First-principles data

formula; method; electronic DOS in a window of about ±0.4 eV centered on the Fermi energy [states/eV per atom]; Hill shear modulus [GPa]; Hill Young's modulus EH [GPa]; C11 [GPa]; C12 [GPa]; C44 [GPa]
perovskite-type Sc3BIn; DFT-PBEsol; 1.052; 57.40; 139.8; 169.7; 39.19; 52.69